Calculated properties

Ta$_{2}$Re$_{2}$W$_{3}$ (Cm) was studied in PET-OMAD-S (machine-learned potential), where its aggregate shear-wave velocity V$_{S}$ equals 2.378 km s⁻¹ and its Θ$_{D}$ (elastic) equals 316.0 K.

LaYSn2Sb2O12 (P31m) was studied in SevenNet-0 (machine-learned potential), where its aggregate shear-wave velocity V$_{S}$ equals 2.822 km s⁻¹ and its Θ$_{D}$ (elastic) equals 386.8 K.

Within DFT-r2SCAN, RhNiCu2 (C2/m) is found to have an aggregate shear-wave velocity V$_{S}$ of 2.749 km s⁻¹ and a Θ$_{D}$ (elastic) of 402.8 K.

Within DFT-r2SCAN, Sr$_{2}$CaCu$_{3}$O$_{6}$ (C2/m) is found to have an aggregate shear-wave velocity V$_{S}$ of 3.646 km s⁻¹ and a Θ$_{D}$ (elastic) of 517.5 K.